rhombohedral H3 Ru1 (space group R-3c) / GGA-PBE / calculated density 6.669 g cm⁻³ / average distance from each atom to its closest neighbor 1.744 Å / lattice constant a 4.360 Å / cell parameter along the c axis 9.445 Å / mean distance d_avg of the 6 nearest atoms from the Ru site 1.744 Å